{"formula": "Sc6BBi2", "sg": "Fm-3m, no. 225", "xc": "r²SCAN", "electrons per atom (filled shells, Sc 3d)": 1.9, "band centre from the Fermi level (filled shells, Sc 3d) [eV]": -1.67, "electrons per atom (filled shells, B 2p)": 2.8, "band centre from the Fermi level (filled shells, B 2p) [eV]": -2.01, "electrons per atom (filled shells, Bi 6s)": 1.7, "band centre from the Fermi level (filled shells, Bi 6s) [eV]": -11.77}
{"formula": "CoB2O4 (cobalt metaborate)", "sg": "C2/c, no. 15", "xc": "GW (G₀W₀@HSE06)", "calculated least direct gap [eV]": 5.09, "calculated band gap with spin-orbit coupling [eV]": 5.09, "quasiparticle weight at valence top": 0.78, "quasiparticle weight at conduction bottom": 0.77}
{"formula": "Rb3Ca2PaO6", "sg": "C2/m", "xc": "r2SCAN+SOC", "valence spin splitting [meV]": 0.00, "valence spin splitting coefficient α [eV Å]": 0.00, "conduction spin splitting [meV]": 0.00, "conduction spin splitting coefficient α [eV Å]": 0.00}
{"formula": "ortho-II YBCO6.5", "xc": "r²SCAN", "electrons per atom (filled shells, Ba 5p)": 5.9, "band centre from the Fermi level (filled shells, Ba 5p) [eV]": -11.36, "electrons per atom (filled shells, Y 4d)": 1.2, "band centre from the Fermi level (filled shells, Y 4d) [eV]": -3.76, "electrons per atom (filled shells, Cu 3d)": 9.3, "band centre from the Fermi level (filled shells, Cu 3d) [eV]": -2.61}
{"formula": "Ir9La2Ca", "sg": "R-3m, no. 166", "xc": "r²SCAN", "volume [Å³/atom]": 18.3}
{"formula": "Al4AgSr2Si3", "sg": "P-4m2, no. 115", "xc": "r²SCAN", "resistivity times mean free path along worst axis [×10⁻¹⁶ Ω m²]": 118}
{"formula": "IrCs4O4", "sg": "I4/m, no. 87", "xc": "r2SCAN+rVV10", "nearest neighbours (Ir–O) [Å]": 1.92, "nearest neighbours (Cs–O) [Å]": 2.85}
{"formula": "AuNb4C3", "sg": "P6_3/mmc, no. 194", "xc": "r²SCAN", "elastic constant (C11) [GPa]": 420, "elastic constant (C12) [GPa]": 162, "elastic constant (C13) [GPa]": 162, "elastic constant (C33) [GPa]": 380}
{"formula": "MnF4", "sg": "I41/a", "xc": "r2SCAN+U", "shear modulus [GPa]": 19.3, "Young's modulus [GPa]": 47.2, "Poisson ratio": 0.22, "density [g/cm³]": 3.61, "hydrostatic bulk modulus [GPa]": 16.1, "universal anisotropy index": 5.0}
{"formula": "CoFe3", "sg": "R-3m, no. 166", "xc": "r²SCAN", "magnetisation [T]": 2.49, "spin polarisation at Fermi level [%]": -20, "observed": "CoFe3 (phase not stated): saturation magnetisation 2.504 T (298 K)"}
{"formula": "ordered TiGa0.75Al0.25", "sg": "Pmmm, no. 47", "xc": "r²SCAN", "formation energy [eV/atom]": -0.51}
{"formula": "NiBa3C4", "sg": "C2/m, no. 12", "xc": "r²SCAN", "electrons per atom (filled shells, Ba 5p)": 6.0, "band centre from the Fermi level (filled shells, Ba 5p) [eV]": -14.18, "electrons per atom (filled shells, Ni 3d)": 8.9, "band centre from the Fermi level (filled shells, Ni 3d) [eV]": -2.10, "electrons per atom (filled shells, C 2p)": 3.5, "band centre from the Fermi level (filled shells, C 2p) [eV]": -4.68}
{"formula": "Cu2Ir3Y", "sg": "P6/mmm, no. 191", "xc": "r²SCAN", "absorption of a small sphere in water (400 to 700 nm) [μm²/μm³]": 14, "absorption of a small sphere in water (700 to 1350 nm) [μm²/μm³]": 3.2}
{"formula": "Sn3IrRh2La3", "sg": "P-62m, no. 189", "xc": "r²SCAN", "field gradient Vzz (Sn) [×10²¹ V/m²]": -8.24, "field gradient's asymmetry (Sn)": 0.55}
{"formula": "ordered NbW2.5Mo2.5", "sg": "C2/m, no. 12", "xc": "r²SCAN", "states at the Fermi level per eV per atom of its element (Nb 4d)": 0.37, "states at the Fermi level per eV per atom of its element (W 5d)": 0.34, "states at the Fermi level per eV per atom of its element (Mo 4d)": 0.37}
{"formula": "Al2AgMgSr", "sg": "Imm2, no. 44", "xc": "r²SCAN", "width of hyperbolic range [eV]": 0.00, "mean interband ε2 from 800 to 2500 nm": 23}